Ni2TiSiGe [#42] was studied in PBEsol+DMFT, where its largest lasting moment of a d shell in the paramagnet equals 0.190 μB, its largest instantaneous moment of a d shell equals 1.643 μB and its mass enhancement of the quasiparticles equals 1.254.

The (100) facet of NiMn3 [#139] (5.2 Å slab) was studied in PBEsol+DMFT, where its largest lasting moment of a d shell in the paramagnet equals 3.310 μB and its largest instantaneous moment of a d shell equals 3.521 μB.

Within PBEsol+DMFT, inverse spinel Fe2NiO4 [#74] is found to have a largest lasting moment of a d shell in the paramagnet of 4.741 μB and a largest instantaneous moment of a d shell of 4.765 μB.

Within PBEsol+DMFT, the (11-20) surface of CsNiBr3 [P63/mmc] (11.1 Å film) is found to have a largest lasting moment of a d shell in the paramagnet of 1.887 μB and a largest instantaneous moment of a d shell of 1.919 μB.

Within PBEsol+DMFT, substitutional Re on the Mn site (ReMn) in Ruddlesden–Popper Mn2Ca3O7 [#36] (1/8 substitution) (remark: not the ground state) is found to have a largest lasting moment of a d shell in the paramagnet of 3.071 μB and a largest instantaneous moment of a d shell of 3.268 μB.

CrHf2B6 [#162] was studied in PBEsol+DMFT, where its largest lasting moment of a d shell in the paramagnet equals 1.495 μB and its largest instantaneous moment of a d shell equals 2.395 μB.

Within PBEsol+DMFT, RuPtAgAl6 [P4mm] is found to have a largest lasting moment of a d shell in the paramagnet of 0.072 μB, a largest instantaneous moment of a d shell of 1.363 μB and a mass enhancement of the quasiparticles of 1.030.

Within PBEsol+DMFT, Ba3TcO6 [C2/m] is found to have a largest lasting moment of a d shell in the paramagnet of 0.789 μB, a largest instantaneous moment of a d shell of 1.760 μB and a mass enhancement of the quasiparticles of 1.788.